C₁₄H₁₈CuMo₄N₁₀O₁₃ (P1̄) was studied in r²SCAN+rVV10, where its E_form equals -0.6 eV/atom.

NbTlNaCl₆ (P3̄1c) was studied in r²SCAN+rVV10, where its E_form equals -1.6 eV/atom.

Within r²SCAN, PdCo₂Nb₂Ti₅ (P4/mbm) is found to have an E_form of -0.2 eV/atom.

BaCaMgCl6 (P-31c) was studied in r²SCAN+rVV10, where its E_form equals -2.6 eV/atom.

Al₉Cu₂Y₃ (Immm) was studied in r²SCAN, where its E_form equals -0.5 eV/atom.

Within r²SCAN+U, BaTi4O6 (Pmm2) is found to have an E_form of -2.9 eV/atom.

MgIBr (P2₁/m) was studied in r²SCAN+rVV10, where its E_form equals -1.5 eV/atom.

V₃TaC₂As₂ (P3m1) was studied in r²SCAN, where its E_form equals -0.6 eV/atom.

Within r²SCAN, ordered Hf₀.₇₅Zr₀.₂₅Pt₃ (P4/mmm) is found to have an E_form of -1.1 eV/atom.

Ni₁₃Er₄C₄ (Cmmm) was studied in r²SCAN, where its E_form equals -0.4 eV/atom.

Al₃Ag₄ (Immm) was studied in r²SCAN, where its E_form equals 0.0 eV/atom.

Within r²SCAN+rVV10, HgCsPo (Immm) is found to have an E_form of -0.7 eV/atom.